Computed values

Crystal; Case; Theory; Remark; Result
aminated monoclinic HfO2(001), with 3.8 bridging NH2 and 3.8 bridging OH per nm²; Mo atom (bonded to 6 F, and to O of the surface) of intact adsorbed MoF6, coverage 0.95 per nm²; r2SCAN+rVV10; "the surface is metastable, as it has a lower form; at best metastable, as a reacted form is lower"; "Mo-F bond length (min) 1.84 Å; Mo-F bond length (max) 2.09 Å; interatomic distance of the Mo-O bond (adsorbate to substrate) 1.87 Å; height above the topmost non-hydrogen atom of the adsorbate-free surface 1.6 Å"
α-quartz SiO2(0001) surface with 9.7 geminal OH groups per nm²; "etch step (*O)SiCl3 + HCl(g) → *OH + SiCl4(g) (HCl breaking the last Si-O back bond; once the site has reacted with 1 HCl), in-plane cell area of 1.44 nm²"; r2SCAN+rVV10; "this method missed its lab check on barriers; a higher saddle may lie on the way"; "ΔE‡ relative to the adsorbed reactants 2.23 eV; ΔE‡ measured from the separated reactants 1.85 eV; ΔE‡_rev (adsorbed products → TS) 2.30 eV"